Calculated properties

1. α-Al₂O₃ (R-3c), pair made of chlorine replacing oxygen and fluorine replacing oxygen (Cl_O–F_O), charge -1, spin 1/2, about C1 symmetry, nucleus: F with 3 Al at 1.80 to 2.03 Å and 1 O at 2.06 Å, part of the defect, 1.8 Å from the atom with the most spin: PBEsol on HSE06 geometries (remark: this charge is never the stable one; in a test radical the isotropic part was over 25% off the all-electron value) a_iso(¹⁹F) -5.49 MHz, anisotropic ¹⁹F hyperfine constant b (A∥ = a + 2b) 55.6 MHz
2. ordered Hf₀.₅Zr₀.₅O₂ (Pc), pair made of fluorine replacing oxygen and gallium replacing hafnium (F_O–Ga_Hf), polar orthorhombic phase, Hf and Zr in alternate (001) planes, charge +1, spin 1/2, on the O site with 2 Hf and 1 Zr at a mean 2.11 Å, about C1 symmetry, nucleus: F with 1 Hf at 2.08 Å and 1 Zr at 2.21 Å, part of the defect, 2.66 Å from the atom with the most spin: HSE (remark: a lower, rearranged state exists; in a test radical the isotropic part was over 25% off the all-electron value) a_iso(¹⁹F) 0.28 MHz, anisotropic ¹⁹F hyperfine constant b (A∥ = a + 2b) 11.0 MHz